Calculated properties

cubic Y3Au3Sb4 (I-43d, no. 220), Y self-interstitial (Y_i), in the growth regime where the defect forms most readily by r2SCAN with HSE06 band edges => midgap formation energy 4.46 eV
triclinic niobium trisulphide, Cl incorporated on the S sublattice (ClS), 2i site at (0.04, 0.13, 0.84), under the growth conditions most favorable for the defect by r2SCAN+rVV10 with HSE06 band edges => midgap formation energy 1.16 eV
triclinic FeSi4P4 (P1, no. 1), missing Si atom (VSi), Wyck. 1a, frac. coords. 0.85 0.97 0.7, most defect-favoring growth limit by r2SCAN with HSE06 band edges (remark: further charges may be stable) => midgap formation energy 2.72 eV
monoclinic Ti2Ir2BiAs (Pm, no. 6), S incorporated on the As sublattice (SAs), 1b site (0.12, 0.5, 0.88), under growth conditions most favorable to the defect by r2SCAN with HSE06 band edges (remark: further charges may be stable) => midgap formation energy 2.18 eV
C11H10Cu2I2N2S (P-1), O on N's site, site 2i at 0.13 0.42 0.38, in equilibrium with the phases into which the crystal would decompose by r2SCAN+rVV10 with HSE06 band edges (remark: further charges may be stable) => midgap formation energy 1.78 eV
trigonal Li3HoSb2 (P-3m1, no. 164), Mg incorporated on the Li sublattice (MgLi), 2d position, fractional coordinates 1/3, 2/3, 0.15, growth conditions that best promote this defect by r2SCAN with HSE06 band edges => midgap formation energy 0.40 eV
orthorhombic Sr4RhTaO8 (Cmmm, no. 65), Rh antisite on the Ta site (RhTa), in the growth regime where the defect forms most readily by r2SCAN with HSE06 band edges (remark: further charges may be stable) => midgap formation energy -0.78 eV
NaAlSiO4 (Pca21), interstitial H, in the growth that favours it most by r2SCAN with HSE06 band edges => midgap formation energy 1.40 eV
Bi3TaO7 (P-1), Bi vacancy, site 2i at 0.27 0.54 0.87, in the growth that favours it most by r2SCAN with HSE06 band edges => midgap formation energy 0.25 eV
α-titanium nitride bromide, Fe incorporated on the Ti sublattice (FeTi), Δμ from equilibrium with the host's decomposition products by r2SCAN+rVV10 with HSE06 band edges (remark: further charges may be stable) => midgap formation energy 2.17 eV
orthorhombic Ca5Ga2As6 (Pbam, no. 55), Si incorporated on the As sublattice (SiAs), lattice site 4h, frac. coords 0.02 0.41 0.5, in the growth limit where the defect forms most readily by r2SCAN with HSE06 band edges (remark: further charges may be stable) => midgap formation energy 0.97 eV
orthorhombic stannous telluride (SnTe) (Pnma, no. 62), missing Sn atom (VSn), in the growth regime where the defect forms most readily by r2SCAN+rVV10 with HSE06 band edges => midgap formation energy 0.55 eV